DFT results

BEEF-vdW predicts that Ta2PtTi3 (space group R-3m) (remark: doubtful: it includes the strain energy of another functional's geometry) has a formation energy of -0.30 eV/atom.

DFT-r2SCAN predicts that MnCd3O4 (space group Pmmm) (remark: not the ground state) has a wavenumber of the lowest-lying optical phonon at the Brillouin zone centre (negative if imaginary) of 90.30 1/cm.

r2SCAN+SOC predicts that Ta2NbWRu2 (space group Cmmm) (at p = 5 GPa) has an average volume per atom of 15.8 A^3/atom.

DFT-r2SCAN gives CuIrNi2Al4 (space group Pmm2) a formation energy of -0.66 eV/atom.